According to ωB97X-D3(BJ), gaseous MgH(NEtMe)⁺ (doublet, cation of: (ethylmethylamido)hydridomagnesium) has a r(Mg-H) (center to ligand) of 1.663 angstrom, a distance between the magnesium and nitrogen atoms of 2.070 angstrom and an angle subtended at Mg by H and N of 172 deg.